At the r²SCAN+rVV10 level, BaSrSeS (R3m) shows a Vzz(Ba) of -2.20 ×10²¹ V/m², an EFG asymmetry (Ba) of 0.00, an abs(CQ) for Ba of 12.5 MHz, a highest pure quadrupole resonance frequency of barium of 6.27 MHz, a Vzz(Sr) of 0.99 ×10²¹ V/m² and an EFG asymmetry (Sr) of 0.00.

According to r2SCAN, NaAcO2 (I41/amd) has a Vzz(Na) of 1.96 ×10²¹ V/m², an EFG asymmetry (Na) of 0.00, an abs(CQ) for Na of 4.94 MHz, a highest pure quadrupole resonance frequency of sodium of 2.47 MHz, a Vzz(Ac) of 3.58 ×10²¹ V/m² and an EFG asymmetry (Ac) of 0.00.

At the r²SCAN+U level, K3CrO4 (Fmm2) shows a Vzz(Cr) of -7.66 ×10²¹ V/m², an EFG asymmetry (Cr) of 0.16, an abs(CQ) for Cr of 27.8 MHz and a highest pure quadrupole resonance frequency of chromium of 14.0 MHz.

At the r2SCAN level, rhombohedral Hf2ZnAl3 (R-3m) shows a Vzz(Hf) of -3.29 ×10²¹ V/m², an EFG asymmetry (Hf) of 0.00, an abs(CQ) for Hf of 268 MHz, a highest pure quadrupole resonance frequency of hafnium of 57.5 MHz, a Vzz(Zn) of 1.80 ×10²¹ V/m² and an EFG asymmetry (Zn) of 0.00.

According to r2SCAN, Sr2Pd4AgIn3 (P-4m2) has a Vzz(Sr) of -0.95 ×10²¹ V/m², an EFG asymmetry (Sr) of 0.80, an abs(CQ) for Sr of 6.98 MHz, a highest pure quadrupole resonance frequency of strontium of 1.10 MHz, a Vzz(Ag) of 3.86 ×10²¹ V/m² and an EFG asymmetry (Ag) of 0.00.

At the r2SCAN level, cubic Y2Pd2O7 (Fd-3m) shows a Vzz(Y) of -10.1 ×10²¹ V/m² and an EFG asymmetry (Y) of 0.00.

According to r²SCAN+rVV10, C15H18ClNO2 (P21) has a Vzz(N) of -3.34 ×10²¹ V/m², an EFG asymmetry (N) of 0.28, an abs(CQ) for N of 1.65 MHz, a highest pure quadrupole resonance frequency of nitrogen of 1.35 MHz, a Vzz(Cl) of 34.1 ×10²¹ V/m² and an EFG asymmetry (Cl) of 0.14.

At the r2SCAN level, MgCdS2 (P4/mmm) shows a Vzz(Mg) of 0.03 ×10²¹ V/m², an EFG asymmetry (Mg) of 0.00, an abs(CQ) for Mg of 0.142 MHz, a highest pure quadrupole resonance frequency of magnesium of 0.043 MHz, a Vzz(Cd) of 0.069 ×10²¹ V/m² and an EFG asymmetry (Cd) of 0.00.

According to r²SCAN+rVV10, Hg2SeO2F2 (P2/c) has a Vzz(Se) of -41.4 ×10²¹ V/m², an EFG asymmetry (Se) of 0.78, a Vzz(O) of 14.4 ×10²¹ V/m², an EFG asymmetry (O) of 0.62, an abs(CQ) for O of 8.92 MHz and a highest pure quadrupole resonance frequency of oxygen of 2.51 MHz.

At the r2SCAN level, monoclinic SrGaTeO5 (C2/c) shows a Vzz(Sr) of 11.6 ×10²¹ V/m², an EFG asymmetry (Sr) of 0.01, an abs(CQ) for Sr of 85.3 MHz, a highest pure quadrupole resonance frequency of strontium of 14.2 MHz, a Vzz(Ga) of 2.95 ×10²¹ V/m² and an EFG asymmetry (Ga) of 0.20.

According to r2SCAN, orthorhombic Na2TiSnF8 (Cmmm) has a Vzz(Na) of -0.54 ×10²¹ V/m², an EFG asymmetry (Na) of 0.32, an abs(CQ) for Na of 1.37 MHz, a highest pure quadrupole resonance frequency of sodium of 0.696 MHz, a Vzz(Ti) of 1.86 ×10²¹ V/m² and an EFG asymmetry (Ti) of 0.75.

According to r²SCAN+rVV10, trigonal YbMn2Sb2 (P-3m1) has a Vzz(Mn) of -1.23 ×10²¹ V/m², an EFG asymmetry (Mn) of 0.00, an abs(CQ) for Mn of 9.78 MHz, a highest pure quadrupole resonance frequency of manganese of 2.93 MHz, a Vzz(Sb) of -0.36 ×10²¹ V/m² and an EFG asymmetry (Sb) of 0.00.